Calculated properties

formula, system, functional, remark, isotropic ¹⁷O hyperfine coupling [MHz], principal ¹⁷O hyperfine value (smallest in size) [MHz], principal ¹⁷O hyperfine value (middle in size) [MHz], principal ¹⁷O hyperfine value (largest in size) [MHz]
"a-InGaZnO4 (low density, 5.24 g/cc)", "O atom (neighbours Ga at 1.81 Å (which has 3 O), Zn at 1.97 Å (4 O), Zn at 1.99 Å (4 O); 2.62 Å from the defect) at an O vacancy (charge +1; the missing O was bonded to 2 Ga and 1 Zn; nearest metals Ga at 1.8 Å, Ga at 1.8 Å, Zn at 2.2 Å, Ga at 3.2 Å and In at 3.4 Å)", HSE06 on r2SCAN geometries, not checked against measurements; a learned potential made the glass; this form is never the stable one in HSE06, -58.1, -45.0, -45.7, -83.5